DFT results

Q: What does PET-OMAD-S (machine-learned potential) give for AgAuCuSn (No. 156) (-3% biaxial strain in the (0001) plane)?
A: The strain-induced change in total energy is 13.42 meV/atom and the average in-plane stress (tensile positive) is -3.615 GPa.

Q: What does PBE give for Ba2Ti2N3F3 (No. 115)?
A: The calculated Eg^dir is 1.392 eV.

Task: estimate the SevenNet-0 (machine-learned potential) result for In2Ga2As3Sb (No. 6).
Answer: cell volume per atom 28.1 Å3/atom

Task: estimate the PET-OMat-S (machine-learned potential) result for BaMnSO2 (No. 123).
Answer: θD^el 321.6 K

Task: estimate the TPSS result for tetragonal dimolybdenum boride (No. 140) (+2% biaxial strain in the (001) plane).
Answer: calculated bandgap 0.00 eV
Experimentally, unstrained Mo2B (I4/mcm) has a band gap of 0 eV (a metal, no gap).

Q: What does LDA give for Si2GeO6 (No. 21) (-2% biaxial strain in the (010) plane)?
A: The strain-induced change in total energy is 6.325 meV/atom and the average in-plane stress (tensile positive) is -3.334 GPa.

Task: estimate the PBEsol result for AuAg7InSn (No. 6) (+0.8% uniaxial strain along [001]).
Answer: electronic density of states near the Fermi level (within about 0.2 eV) 0.313 states/eV per atom, strain-induced change in total energy 0.301 meV/atom and longitudinal stress in uniaxial tension (+) or compression (−) 0.678 GPa

Task: estimate the rev-vdW-DF2 result for SiBC (No. 187) (remark: doubtful: it includes the strain energy of another functional's geometry).
Answer: heat of formation 0.44 eV/atom

Task: estimate the PBEsol result for TaTe4 (tantalum tetratelluride) (No. 124) (-3.6% biaxial strain in the (001) plane) (remark: without LO-TO splitting).
Answer: highest Γ-point phonon frequency 189 cm^-1

Q: What does PBE+D3(BJ) give for Al2NP (No. 187) (remark: doubtful: the cell is unstable against strain in DFT)?
A: The elastic stiffness constant C11 is 156.6 GPa, the elastic stiffness constant C12 is 231.0 GPa, the elastic stiffness constant C13 is 33.79 GPa, the elastic stiffness constant C33 is 59.63 GPa and the elastic stiffness constant C44 is 11.88 GPa.

Q: What does PET-OMAD-S (machine-learned potential) give for a 2D sheet of Bi3Sb3Se2STe6 (+1.5% uniaxial strain in its plane, at right angles to a shortest lattice vector)?
A: The strain-induced change in total energy is 0.790 meV/atom and the σ2D (uniaxial, tensile positive) is 0.545 N/m.

Q: What does PBE+D3(BJ) give for ZrTe2 (zirconium ditelluride) (No. 164) (+2.25% biaxial strain in the (0001) plane)?
A: The cell volume per atom is 29.3 Å3/atom.

Q: What does PBEsol give for TaGe2Sb (No. 160)?
A: The electronic density of states near the Fermi level (within about 0.2 eV) is 0.545 states/eV per atom and the average band velocity magnitude at EF is 3.869 10⁵ m/s.

Q: What does PBE+U give for YIn3O6 (No. 146) (remark: doubtful)?
A: The harmonic mean of the directional hole effective masses is 3.354 mₑ.

Q: What does MACE-MPA-0 (machine-learned potential) give for MgCdZn4O6 (No. 8) (+3.6% shear strain between [001] and [010])?
A: The strain-induced change in total energy is 1.660 meV/atom and the shear stress is 1.138 GPa.

Q: What does PBE give for BaSr2Ta3O9 (No. 65) (on the lattice of BaSr2Ru3O9)?
A: The calculated bandgap is 0.00 eV.

Q: What does PBE+U give for GdNi10Si2 (No. 71)?
A: The cell volume per atom is 12.1 Å3/atom.

Q: What does rigid-ion Morse (force field) give for hexagonal BaTiO3 (P63/mmc) (+1% uniaxial strain along [1-100])?
A: The strain-induced change in total energy is 0.802 meV/atom and the longitudinal stress in uniaxial tension (+) or compression (−) is 1.911 GPa.

Q: What does r2SCAN give for KLiTe2 (P63/mmc) (at 3 GPa)?
A: The frequency of the lowest Γ-point optical mode (negative values denote imaginary frequencies) is -41.13 cm^-1.

Task: estimate the SevenNet-0 (machine-learned potential) result for Mn2CoO3 (No. 164).
Answer: elastic stiffness constant C44 40.10 GPa, ν (Hill average) 0.337, polycrystalline longitudinal sound velocity 5.824 km/s, transverse sound velocity vt of the polycrystalline aggregate 2.888 km/s and θD^el 432.2 K

Q: What does LDA give for elpasolite Cs2KInF6?
A: The cell volume per atom is 18.5 Å3/atom.

Q: What does PBE give for Sc2Ru3Cu3C2 (P4mm)?
A: The cell volume per atom is 13.3 Å3/atom.

Q: What does MACE-MPA-0 (machine-learned potential) give for Li2VOsO6 (No. 146) (remark: without LO-TO splitting)?
A: The highest Γ-point phonon frequency is 585 cm^-1.

Q: What does PET-OMAD-S+D3(BJ) (machine-learned potential) give for β-InSe (P63/mmc)?
A: The cell volume per atom is 27.5 Å3/atom.